Compound	Space group	System	Method	Remark	Calculated bandgap energy [eV]	experiment
SiGe	Pmm2	+2.4% biaxial strain in the (001) plane, other dimensions held	mBJ	-	0.95	Si0.5Ge0.5 (alloy, amorphous): optical gap = 1.43 eV (film, hydrogenated a-Si,Ge:H, about 50 at.% Ge, magnetron sputtered, Tauc plot)
RuCo intermetallic	P3m1	-	WC	-	0.00	-
ordered In0.25Ga0.75As	Amm2	-	B3PW91	-	0.97	In0.25Ga0.75As (alloy, F-43m): band gap = 1.18 eV (film, strained on GaAs, optical measurement)
ordered Zn2Ge0.5Si0.5O4	I-4	under uniaxial strain of +1.5% in the [001] direction, other dimensions fixed	HSE06@PBE	-	4.19	-
tetragonal O3PbTi	-	biaxially strained by -3.6% in the (110) plane, cell otherwise fixed	HSE06	-	2.96	-
B3Al2Sb5	I-4m2	-	LAK	-	0.45	-
RbLiO	P63/mmc	-	SCAN	-	3.00	-
ordered Rb0.5Li0.5TaO3	Fm-3m	at 2.5 GPa	TASK	-	3.24	-
cadmium cobalt oxide CdCoO3	P4/mmm	starting from the P4/mmm structure	PBE	-	0.00	-
scandium indium gallium nitride ScInGaN3	Imm2	-1.2% equibiaxial strain in (001)	B3LYP	-	2.65	-
SnSiGe2	I-42d	+1% uniaxial strain along [001]	B3PW91	-	1.06	-
O4SiZn2	I-42d	under +4.5% shear between [110] and [001]	PBE	-	2.59	unstrained O4SiZn2 (willemite, R-3): band gap = 5.4 eV
ordered Ta0.5Nb0.5Co2	P-6m2	FM state	r²SCAN	-	0.00	-
monoclinic WO3	P21/c	-0.8% uniaxial strain along [001]	PBE	doubtful: the cells may differ in a second way, such as a distortion that only some of them made, so their differences needn't come from the stated change	1.40	unstrained WO3 (P21/c): band gap = 2.7 eV (indirect)
Hf2ZrTiO8	Pmm2	at 5 GPa	HSE06	-	3.85	-
BaO6PbSnTi	P42/mmc	-	TPSS	-	2.80	-